Compound	Symmetry	System	Functional	Remark	Result
CoNi2Si6	Immm	(100) surface, 5.7 Å film	PW91	doubtful: it includes the strain energy of another functional's geometry	surface energy 1.5 J/m²
MgCdZn2O4	Pm	In substituting for Cd (site 1 of 2), 1 in 4	DFT (LDA)	-	lattice constant a 5.292 angstrom; b lattice parameter 3.285 angstrom; unit cell dimension c 11.48 angstrom; ⟨d_NN⟩ (dopant site, 4-fold coordination) 2.075 angstrom; ΔV/V (per-atom volumes) 0.340 %
MgY₂C₂(112̄0) surface	P6̄m2, hexagonal	t_film = 5.6 Å	DFT (LDA)	-	electronic DOS in a window of about ±0.2 eV centered on the Fermi energy 0.539 states/eV per atom
IrCuAl₂(110) surface	P4/mmm, tetragonal	t_film = 8.4 Å	DFT-PBE	-	vacuum work function 4.7 eV